First-principles data

CdSnAsSb [R3m], (11-20) surface, 4.4 Å film
functional: HSE06 hybrid DFT
calculated bandgap: 1.44 eV

hexagonal Mg₃Y₃RhPd₂ [P6̄2m]
functional: optPBE-vdW
calculated bandgap: 0.00 eV

monoclinic Ni₃Si₂Ge₂ [Cm]
functional: r2SCAN meta-GGA
calculated bandgap: 0.00 eV

AlB2PAs2 [Imm2]
functional: HSE06 hybrid DFT
calculated bandgap: 1.37 eV

Y₂RhGa₃, thin (101̄0)-oriented layer, about 14 Å thick (on the ordered crystal's own axes), with Al for the outermost Ga
functional: HSE06 hybrid DFT
calculated bandgap: 0.00 eV

orthorhombic Y₂Sc₆Sb₇As [Imm2]
functional: HSE06 hybrid DFT
calculated bandgap: 0.00 eV

orthorhombic strontium trisulfide (SrS₃) [Aea2], (100) surface plane, 16.9 Å film
functional: HSE06 hybrid DFT
calculated bandgap: 2.17 eV

monoclinic In₂Ga₄Te₃Se₃ [Cm], 2D slab, 1 layer
functional: HSE06+D3(BJ)
calculated bandgap: 2.13 eV

orthorhombic Sc₆NiGa₅ (010) surface [Cmmm], 20.8 Å film
functional: DFT-LDA
calculated bandgap: 0.00 eV

YOBr [P4/nmm]
functional: HSE06 hybrid DFT
calculated bandgap: 5.78 eV

tetragonal NpNi₂Ge₂ (100) surface [I4/mmm], 4.0 Å film
functional: SOGGA
remark: not the ground state
calculated bandgap: 0.00 eV

monoclinic MgY₂Te₄ [C2/m]
functional: SCAN+rVV10
calculated bandgap: 1.29 eV

monoclinic Ca₂Ti₂SnO₈ [C2/m]
functional: HSE12s
calculated bandgap: 5.04 eV

tetragonal EuPdGe₃ (100) surface [I4mm], 6.6 Å film
functional: HISS
calculated bandgap: 0.00 eV

rhombohedral PdPbF₆ [R3̄m]
functional: HLE17
calculated bandgap: 1.96 eV

Ti6Ni2N [C2/m], (100) surface, 5.0 Å film
functional: HSE06 hybrid DFT
calculated bandgap: 0.00 eV